Computed values

| Formula | Space group | System | Theory | Remark | Substitution energy [eV] |
|---|---|---|---|---|---|
| Al₄Pd₅Sc | P4/mmm | W replacing Sc (W(Sc)), 1 in 4 | OFR2 | doubtful: it includes the strain energy of another functional's geometry | 2.95 |
| TiSi₂C₃ | Cm | Al replacing Si (Al(Si)) (site 1 of 4), 1 in 16 | PET-OMat-S (machine-learned potential) | - | 0.82 |
| η-Fe₅Si₃ | - | Pt replacing Fe (Pt(Fe)) (15-fold site), 1 in 20 | r2SCAN+rVV10 | - | -0.86 |
| PtSi₂ | Pnnm | Ir replacing Pt (Ir(Pt)), 1 in 8 | PET-OMAD-S (machine-learned potential) | - | -0.03 |